Computed values

When a Ga atom (bonded to 4 O; 3.73 Å from the defect) at an O vacancy (charge +2; the missing O was bonded to 1 Ga and 2 Zn; nearest metals Ga at 2.0 Å, Ga at 3.0 Å, Zn at 3.0 Å, Zn at 3.0 Å and Ga at 3.1 Å) in amorphous InGaZnO₄ quenched at 270 K/ps is calculated with HSE06 on r2SCAN geometries (remark: such values missed their lab check; a learned potential made the glass; includes a lasting rearrangement of the glass), the quadrupole coupling C_Q of ⁷¹Ga is -10.2 MHz.

When a Ga atom (with a share of the trapped electrons; neighbours O at 1.88, 1.90 and 1.92 Å; nearest metal In at 2.59 Å; 2.57 Å from the defect) at an O vacancy holding one H (charge -1; as H on metal; the missing O was bonded to 2 Ga and 1 Zn; nearest metals Zn at 1.7 Å, Ga at 1.8 Å, Ga at 2.6 Å, Zn at 2.9 Å and In at 3.2 Å) in amorphous In-Ga-Zn oxide (In:Ga:Zn = 2:1:2) is calculated with DFT (r2SCAN) (remark: such values missed their lab check; a learned potential made the glass; it may ionize in a larger cell; metals trap two of the electrons, and in HSE06 such forms are almost never as stable as charge +1; includes a lasting rearrangement of the glass), the quadrupole coupling C_Q of ⁷¹Ga is -19.5 MHz and the field-gradient asymmetry η is 0.48.

When a Ga atom (bonded to 4 O; 3.52 Å from the defect) at an O vacancy holding one H (charge -1; as H on metal; the missing O was bonded to 3 Ga; nearest metals Ga at 1.3 Å, Ga at 1.6 Å, Ga at 2.6 Å, Ga at 3.5 Å and Ga at 3.5 Å) in amorphous Ga₂O₃ (a-Ga₂O₃) is calculated with LAK on r2SCAN geometries (remark: such values missed their lab check; a learned potential made the glass; metals trap two of the electrons, and in HSE06 such forms are almost never as stable as charge +1), the quadrupole coupling C_Q of ⁷¹Ga is -21.2 MHz.

We ran HSE06 on r2SCAN geometries on a Ga atom (bonded to 4 O; to 5 O without the defect; 3.22 Å from the defect) at an O vacancy holding one H (charge -1; as H on metal; the missing O was bonded to 2 In and 1 Ga; nearest metals In at 1.8 Å, In at 2.2 Å, Ga at 2.9 Å, Ga at 3.2 Å and Ga at 3.2 Å) in a-In-Ga-O (cation ratio In:Ga = 2:1) (remark: such values missed their lab check; a learned potential made the glass; it may ionize in a larger cell; metals trap two of the electrons, and in HSE06 such forms are almost never as stable as charge +1; the sign means little, as η is near 1) and found that its quadrupole coupling C_Q of ⁷¹Ga is -18.6 MHz.